Calculated properties

compound & case & functional & remark & median E_a for permeation (highest transition state on the easiest route through the glass vs. the free gas, n = 5 cells) [eV] & E_top − E_gas for permeation, ZPE included (highest point of the easiest path through the glass above the free-gas level, 5-cell median) [eV] & median E_a for diffusion (highest transition state on the easiest route through the glass vs. the most stable site, n = 5 cells) [eV] & zero-point-corrected migration barrier (maximum along the most favorable pathway through the glass, referenced to the deepest site, median of 5 simulation cells) [eV] \\
\hline
SiO2 in a low-density amorphous state & one CH4 molecule & r2SCAN+rVV10 & not checked against measurements; the glass is a bond-switching model & 0.09 & 0.16 & 0.43 & 0.47 \\